ordered YAgZr0.5Ti0.5S4 in C2/m
functional: HSE06
computed energy gap: 1.14 eV

ordered InP0.5As0.5 in R3, antimony substituting for arsenic (Sb(As)) (site 1 of 2), 1 in 8
functional: r²SCAN
unit-cell parameter a: 10.44 Å
lattice constant c: 12.76 Å
mean distance between the dopant and its 4 nearest neighbours: 2.825 Å
per-atom volume change ΔV/V_0: 1.327 %

ordered Sr0.25Ca0.75Cu in P3m1, (11-20) face, 8.3 Å film
functional: PBEsol
surface energy σ: 0.81 J/m^2

NbRb2O3F in I4mm
functional: GAM
remark: doubtful: it includes the strain energy of another functional's geometry
formation enthalpy: -2.30 eV atom⁻¹